Computed values

compound	space group	system	functional	remark	result
Si-substituted rutile TiO2 (1 Si_Ti per 8-f.u. cell)	-	(110) film clamped to the lattice of IrO2, space group Cm, the ideal rutile cell's axes a ≤ b	r2SCAN+rVV10	not checked against measurements; for one orientation of the dopants	lattice constant a 4.470 Å; lattice constant b 4.470 Å; lattice constant c 3.161 Å; volume per formula unit 31.55 Å³; largest deviation of a cell angle from 90° 1.2 degrees
the aqueous cleavage of the Si-N bond of Si(NH2)2-NH in the ring Si(NH2)2NH(SiH2NH) (a cluster model of silicon nitride) by F⁻	-	3 further explicit waters, etchant at 1 mol/L, associative path	ωB97M-V/SMD//B3LYP-D4	this method missed its lab check; in ωB97M-V/SMD it lies below a neighboring minimum, so is no barrier from that side	Gibbs energy of the third transition state relative to the separated reactants (Si-N breaks and H transfer, 25 °C) 19.5 kJ/mol
Pt2Si3	P63/mmc	r2SCAN structure	PBEsol	-	product ρλ of resistivity and mean free path (constant mean free path, along a) 11.5 ×10⁻¹⁶ Ω m²; product ρλ of resistivity and mean free path (constant mean free path, along c) 18.5 ×10⁻¹⁶ Ω m²; product ρλ of resistivity and mean free path (constant mean free path, from the conductivity's mean over directions) 13.2 ×10⁻¹⁶ Ω m²
one Pt atom on free-standing monolayer 1T-PtSe2 with two Se vacancies, one in each face and as close as they can be	-	where it lands	r2SCAN+rVV10	-	Bader charge of Pt -0.11 e; Hirshfeld moment of Pt 0.00 μB; net spin moment 0 μB; shortest Pt-Pt distance 2.54 Å
SiCH3* dissociation to CH3* and Si* on NiSi(111) with mixed Ni/Si termination	-	-	optB88-vdW//rev-vdW-DF2	not checked against measurements	reaction energy (each species adsorbed separately) -0.27 eV
cubic rocksalt (B1) Ga0.75Sc0.25N with 16.7% lutetium substitution on the cation sublattice	-	stress-free, one quasi-random Ga28Sc12Lu8N48 cell	r2SCAN+rVV10	this method missed its lab check	energy relative to the wurtzite phase 265.8 meV per formula unit
θ-CuAl2	I4/mcm	substitutional Co on the Cu site (Co_Cu)	PBEsol	not checked against measurements	lowest principal value of the elastic dipole (positive if it expands the crystal) -3.3 eV; middle principal value of the elastic dipole (positive if it expands the crystal) -2.1 eV; highest principal value of the elastic dipole (positive if it expands the crystal) -2.1 eV
reaction H3PO4 + SiCl(SiH3)3 → HCl + Si(SiH3)3(OP(O)(OH)2) in water	-	undissociated molecules at 1 mol/L in pure water, no explicit solvent	PBE0-D3(BJ)/SMD//B3LYP-D4	checked against only a few measurements	Gibbs energy of reaction at 25 °C 27.5 kJ/mol
vacancy-compensated Er-doped Pca2₁ Hf0.5Zr0.5O2, Er on 6.25% of cation sites and vacancies on 1.56% of O sites	-	stress-free, one quasi-random Hf15Zr15Er2O63 cell, single domain, axis 1 the long one and 3 along the polarization as counted from fluorite	r2SCAN+rVV10	not checked against measurements	piezoelectric constant d33 -2.4 pm/V; piezoelectric constant d31 -1.6 pm/V; piezoelectric constant d32 -2.7 pm/V; piezoelectric constant d15 -2.1 pm/V; piezoelectric constant d24 7.5 pm/V; piezoelectric constant d33,f of a clamped film (along c) -3.74 pm/V
pristine (0001) face of the α polymorph of Al2O3	-	ordered monolayer of the sulfonic acid C18H38O3S (R-SO3H → RSO3* + H*, R = octadecyl, H* on a surface anion)	r2SCAN+rVV10 on rev-vdW-DF2 geometries	not checked against measurements; a small difference, which magnifies errors	reaction energy per added molecule (on going from 2.56 to 3.41 per nm², negative if favourable) -5.0 eV; reaction energy per added molecule (on going from 3.41 to 5.11 per nm², negative if favourable) -2.7 eV
product complex of the gas-phase reaction Si(CH3)3(NHSi(CH3)3) + Si(OH)(NH2)3 → Si(CH3)3(OSi(NH2)3) + Si(CH3)3(NH2)	-	singlet; second reactant: a molecular model of a silanol on nitride; surface modeled: silicon nitride	ωB97M-V//ωB97X-D3(BJ)	not checked against measurements	enthalpy at 298 K relative to the separated reactants -83.1 kJ/mol
aqueous equilibrium [B(OH)4]⁻ + C3H4O4 ⇌ [B(C3H2O4)(OH)2]⁻ + 2 H2O	-	ligand, in any protonation state: malonate	ωB97M-V/C-PCM//B3LYP-D4 with no outer waters	not checked against measurements, and ωB97M-V/SMD's mean absolute error on binding constants is 8.1 log units	log10 of the equilibrium constant at 25 °C 14.0